According to LAK on r2SCAN geometries, a Zn atom (bonded to 3 O and 1 H; to 4 O without the defect; 1.86 Å from the defect) at an O vacancy holding one H (charge +1; as H on metal; the missing O was bonded to 1 In, 1 Ga and 1 Zn; nearest metals Ga at 2.0 Å, Zn at 2.0 Å, In at 2.5 Å, Zn at 3.2 Å and In at 3.4 Å) in InGaZnO4 (amorphous) (remark: such values missed their lab check; a learned potential made the glass) has a ⁶⁷Zn quadrupole coupling constant (C_Q) of -25.4 MHz.